Zr<sub>2</sub>OsPdAs<sub>2</sub> (001) surface in P2<sub>1</sub>/m, no. 11
functional: PET-MAD, on structures that it relaxed and DFT didn't
remark: on (001), nearest to As and Zr
MLIP energy of adjacent coadsorbed N<sub>2</sub> fragments (MLIP-relaxed structures): -0.74 eV